crystal & space group & case & method & result \\
\hline
monoclinic Ca1 Cd1 I4 & C2/m & 2D slab, 2-layer slab & r²SCAN+D3(BJ) & computed smallest direct gap 3.068 eV \\
trigonal ordered Sn0.5Ge0.4375Si0.0625 & P3m1 & neutral tin self-interstitial (Sn_i), pure-element reservoirs, 48-atom supercell & r2SCAN & energy of formation 2.26 eV \\